At the DFT (r2SCAN) level, C3 Ge1 Si7 Sn1 (No. 8) (remark: doubtful: it includes the strain energy of another functional's geometry) shows a ΔEf of 0.31 eV atom⁻¹.

According to hybrid DFT (HSE06), C2 Mo2 Ta1 (No. 127) (remark: doubtful: it includes the strain energy of another functional's geometry) has a ΔEf of 0.21 eV atom⁻¹.

At the r²SCAN+D3(BJ)-ATM level, Mg3YSc3 (P63/m) shows a ΔEf of 0.00 eV atom⁻¹.

At the revTPSS level, W5MoNi2 (P-4m2) (remark: doubtful: it includes the strain energy of another functional's geometry) shows a ΔEf of 0.14 eV atom⁻¹.

According to DFT (r2SCAN), La5 Lu3 O28 Si8 (No. 1) has a ΔEf of -3.43 eV atom⁻¹.

At the hybrid DFT (HSE06) level, Ba1 Bi2 O6 (No. 70) shows a ΔEf of -1.29 eV atom⁻¹.

At the DFT (PBEsol) level, As3 B4 In4 P2 Sb3 (No. 42) shows a ΔEf of 0.20 eV atom⁻¹.

At the BEEF-vdW level, Ag1 Cu2 Sr3 Zn3 (No. 190) (remark: doubtful: it includes the strain energy of another functional's geometry) shows a ΔEf of -0.17 eV atom⁻¹.